Computed values

Task: estimate the r²SCAN result for BaAuGa2Ge (space group P4mm).
Answer: ΔHf -0.55 eV atom⁻¹

Task: estimate the r²SCAN result for Ga₄In₇Sr₃ (space group C2/m, No. 12).
Answer: ΔHf -0.41 eV atom⁻¹

Task: estimate the r²SCAN result for PuMn₃Na₂S₆ (space group C2/m, No. 12).
Answer: ΔHf -1.38 eV atom⁻¹

Q: What does r²SCAN give for Ti2CrPt (space group P4/mmm)?
A: The ΔHf is -0.54 eV atom⁻¹.

Task: estimate the r²SCAN result for InIr₂Fe₄Si (space group P4̄m2, No. 115).
Answer: ΔHf -0.19 eV atom⁻¹

Q: What does r²SCAN give for tetragonal PbBaO₃?
A: The ΔHf is -1.91 eV atom⁻¹.

Task: estimate the r²SCAN+rVV10 result for C₁₇H₁₄O₃ (space group Cmc2₁, No. 36).
Answer: ΔHf -0.17 eV atom⁻¹

Task: estimate the r²SCAN+rVV10 result for C₈H₈N₂Br₂ (space group C2/m, No. 12).
Answer: ΔHf 0.02 eV atom⁻¹

Task: estimate the r²SCAN result for PdZr₃Sb₇ (space group Pnma, No. 62).
Answer: ΔHf -0.61 eV atom⁻¹

Q: What does r²SCAN give for AlGa₃La (space group I4mm, No. 107)?
A: The ΔHf is -0.52 eV atom⁻¹.

Task: estimate the r²SCAN result for Co₆Fe₅Si (space group Immm, No. 71).
Answer: ΔHf -0.27 eV atom⁻¹

Q: What does r²SCAN give for Pd4CuIn3 (space group P4/mmm)?
A: The ΔHf is -0.47 eV atom⁻¹.